DFT results

Calculations on Ga2AlN2Sb (P3m1) with DFT (LDA) yield an E$_{form}$ of -0.59 eV atom⁻¹.
Calculations on Al1 Co1 Cu2 (R$\bar{3}$m, No. 166) with r²SCAN+rVV10 (remark: doubtful: it includes the strain energy of another functional's geometry) yield an E$_{form}$ of 0.05 eV atom⁻¹.
Calculations on Ge1 O8 Si3 (P321, No. 150) (ordered, space group P321, 50% unlike pairs) with WC (remark: doubtful: it includes the strain energy of another functional's geometry) yield an E$_{form}$ of -2.35 eV atom⁻¹.
Calculations on Mo1 Re1 S8 W2 (P3m1, No. 156) with SevenNet-l3i5 (machine-learned potential) (remark: doubtful: it includes the strain energy of another functional's geometry) yield an E$_{form}$ of -0.69 eV atom⁻¹.
Calculations on Bi1 Na1 Te2 (R$\bar{3}$m, No. 166) with DFT (r2SCAN) yield an E$_{form}$ of -0.65 eV atom⁻¹.
With DFT (r2SCAN), we obtain for HfZr2CN2 (P-3m1) an E$_{form}$ of -1.74 eV atom⁻¹.
Calculations on Bi1 C2 V1 (R3m, No. 160) with DFT (LDA) yield an E$_{form}$ of 0.98 eV atom⁻¹.
With SevenNet-l3i5 (machine-learned potential), we obtain for η-Cu2In (P63/mmc) an E$_{form}$ of 0.08 eV atom⁻¹. In the lab, it shows a formation enthalpy of -0.0829 eV/atom (η).
With DFT (PBE), we obtain for Ti6PtNi6Ga16 (Fm-3m) an E$_{form}$ of -0.44 eV atom⁻¹.
With DFT (LDA), we obtain for FeNi2 (Cmcm) (remark: doubtful: it includes the strain energy of another functional's geometry) an E$_{form}$ of -0.01 eV atom⁻¹.
With MS2, we obtain for Al1 Cu1 F1 N1 (P3m1, No. 156) an E$_{form}$ of -1.21 eV atom⁻¹.
With PBE+D3(BJ), we obtain for Se5 Te3 W4 (P3m1, No. 156) an E$_{form}$ of -0.35 eV atom⁻¹.
With DFT (r2SCAN), we obtain for TaMoIrCo5 (Amm2) (remark: doubtful: it includes the strain energy of another functional's geometry) an E$_{form}$ of -0.09 eV atom⁻¹.
Calculations on Gd2 S5 Sn1 (Pbam, No. 55) with PBE+U yield an E$_{form}$ of -1.72 eV atom⁻¹.
Calculations on Mo1 Se6 W1 (Cmmm, No. 65) with DFT (PBE) yield an E$_{form}$ of 0.12 eV atom⁻¹.
Calculations on C3 Ge2 Sn5 (R3m, No. 160) with PET-OMAD-S (machine-learned potential) yield an E$_{form}$ of 0.64 eV atom⁻¹.
With DFT (PBEsol), we obtain for Al2 C3 Nb5 (R$\bar{3}$m, No. 166) an E$_{form}$ of -0.63 eV atom⁻¹.
With PBE+D3, we obtain for Ge1 N2 O1 Si1 (Cc, No. 9) (ordered, space group Cc, 43% unlike pairs) (remark: doubtful: it includes the strain energy of another functional's geometry) an E$_{form}$ of -1.16 eV atom⁻¹.
Calculations on Bi3 Se1 Te2 (P3m1, No. 156) with DFT (LDA) (remark: doubtful: it includes the strain energy of another functional's geometry) yield an E$_{form}$ of -0.21 eV atom⁻¹.
With DFT (PBEsol), we obtain for BaAu2Se2 (I4/mmm) (remark: doubtful: it includes the strain energy of another functional's geometry) an E$_{form}$ of -0.66 eV atom⁻¹.
Calculations on Mo2 Nb1 Ru1 (Fm$\bar{3}$m, No. 225) with DFT (r2SCAN) (remark: doubtful: it includes the strain energy of another functional's geometry) yield an E$_{form}$ of 0.09 eV atom⁻¹.
Calculations on In1 La2 O6 Ti1 (R$\bar{3}$, No. 148) with SCAN (remark: doubtful: it includes the strain energy of another functional's geometry) yield an E$_{form}$ of -3.20 eV atom⁻¹.
Calculations on B3 In1 N4 (Imm2, No. 44) with WC (remark: doubtful: it includes the strain energy of another functional's geometry) yield an E$_{form}$ of -0.29 eV atom⁻¹.
With DFT (LDA), we obtain for cubic double perovskite barium bismuth oxide (remark: doubtful: it includes the strain energy of another functional's geometry) an E$_{form}$ of -2.17 eV atom⁻¹.
Calculations on Cl2 Li2 Nb1 P2 Ta1 (P$\bar{6}$m2, No. 187) with PBE+D3(BJ) yield an E$_{form}$ of -0.69 eV atom⁻¹.
With PET-MAD-S 1.6 (machine-learned potential), we obtain for GeC (P63/mmc) (remark: doubtful: it includes the strain energy of another functional's geometry) an E$_{form}$ of 0.79 eV atom⁻¹.
Calculations on Fe2 Lu1 O6 Sc1 (P1, No. 1) with PBE+U yield an E$_{form}$ of -2.87 eV atom⁻¹.
Calculations on Al1 In2 N1 Sb2 (P3m1, No. 156) with MACE-MPA-0 (machine-learned potential) yield an E$_{form}$ of 0.03 eV atom⁻¹.
Calculations on Cu6 Ga1 Sn1 (Pmm2, No. 25) with DFT (PBEsol) yield an E$_{form}$ of -0.06 eV atom⁻¹.
Calculations on Ag1 Ga3 (Cmmm, No. 65) with DFT (PBE) (remark: doubtful: it includes the strain energy of another functional's geometry) yield an E$_{form}$ of 0.03 eV atom⁻¹.
Calculations on C1 O4 Sn1 (P2, No. 3) with WC (remark: doubtful: it includes the strain energy of another functional's geometry) yield an E$_{form}$ of -1.14 eV atom⁻¹.
Calculations on O6 Sb2 W1 (Aea2, No. 41) with DFT (PBEsol) yield an E$_{form}$ of -1.78 eV atom⁻¹.